DFT results

Task: estimate the SevenNet-l3i5 (machine-learned potential) result for ordered Mg0.6Zn0.4O (C2/m, #12).
Answer: volume per atom 9.9 Å³/atom